Al5InP2As4 (space group P3m1), (0001) in-plane biaxial strain of -1.5%, no out-of-plane cell relaxation; HSE; strong-absorption edge at α = 10 × 10⁴ cm⁻¹: 3.487 eV; reflectance (589 nm): 25.00 %; real part of the complex refractive index at 589 nm: 3.000; optical constant k at λ = 589 nm: 0.002; real part of the complex refractive index at 193 nm: 2.017; optical constant k at λ = 193 nm: 2.850